DFT results

At the TM level, monoclinic Ta₂Nb₄Mo₅W (space group Cm) (remark: doubtful: it includes the strain energy of another functional's geometry) shows a ΔH_mix relative to TaNb₂Mo₃ (P2/m) and TaNb₂W₃ (P2/m) of -0.187 meV atom⁻¹.